Simulation summary

Within PBEsol on rescaled r²SCAN geometries, the substitutional Ru-Ru pair on Cu sites in Cu [Fm-3m, No. 225] (2.42 Å pair in a 108-site cell, parent sites 2.53 Å apart, 4 host atoms common to both first shells) (remark: the same calculation in r2SCAN missed its lab check on indium's pairs in Cu and Ag; the interaction reaches far, so further shells and periodic images may matter) is found to have a binding energy (positive for attraction) of 0.318 eV.